First-principles data

r2SCAN gives Ca₃GeMg₆Si₃Sn (P6₃, #173) (carriers: holes, per-atom: 0.1) an Allen–Dynes log-average phonon frequency (0.1 holes/atom, r2SCAN) of 13.3 meV.
r2SCAN gives Mo₃NaSe₅Tc₃Te₃ (R3, #146) (carriers: holes, per-atom: 0.1) an Allen–Dynes log-average phonon frequency (0.1 holes/atom, r2SCAN) of 7.8 meV.